[r2SCAN on r2SCAN+rVV10 geometries] non-crystalline HfO2 carrying 6.7 OH per nm² of surface, surface O atom (bonded to H and Hf, and to Ta of the adsorbate; donating an H bond to O; level with the adsorbate-free surface's top heavy atom) beside the adsorbed product of the step O-H* + Ta(NMe2)5 → O-Ta(NMe2)4* + HNMe2, adsorbed at a surface density of 0.84 × 10¹⁴ per cm² (remark: one small patch, and a learned potential made the glass; the product may have lower forms): ground-state QTAIM charge of O = -1.32 e, Q_Bader of O (final state, incl. core-hole charge) = -1.03 e